| crystal | system | functional | remark | minimum non-bonding separation of adsorbate O from surface H [Å] | largest O-O bond length change upon adsorption [Å] |
|---|---|---|---|---|---|
| O2 adsorbed on a hydroxylated MgO(111) surface with a bridging OH density of 13.1 nm⁻² | associative (non-dissociative) adsorption at 1.09 nm⁻² | r²SCAN+rVV10 | the gap nearly closes, so it's sensitive to the cell and method | 2.37 | 0.005 |